Simulation summary

[r2SCAN] Ni2SeS (P-4m2): crystal density = 5.58 g/cc, formation energy ΔEcp relative to the most competing phases = 82 meV atom⁻¹, atomization energy per atom = 4.03 eV per atom, N(EF) = 0.24 per eV per atom
[r2SCAN] CsLi3Cl4 (P-62c): E_f = -2.08 eV per atom
[r2SCAN] Ba2ScReO6 (Fm-3m, cubic): crystal density = 7.35 g/cc, atomization energy per atom = 6.22 eV per atom, N(EF) = 0.38 per eV per atom
[PBE] CrBeB4 (F-43m, cubic): crystal density = 4.36 g/cc, atomization energy per atom = 5.44 eV per atom
[r2SCAN+rVV10] KAuTe2 (P4/mbm, tetragonal): crystal density = 6.24 g/cc, formation energy ΔEcp relative to the most competing phases = -15 meV atom⁻¹, atomization energy per atom = 3.02 eV per atom
[r2SCAN] vanadium(II) oxide (Pbcm, orthorhombic): E_f = -2.22 eV per atom; vs experiment: VO (face-centred cubic, NaCl type, Fm-3m): formation enthalpy = -432 kJ/mol, or -2.24 eV/atom (298 K)
[rev-vdW-DF2] KAu (I4/mmm): volume = 47.3 Å³/atom
[HSE06] K2CuGaP2 (P4_2/m, tetragonal): net spin moment = 0.00 Bohr magnetons per atom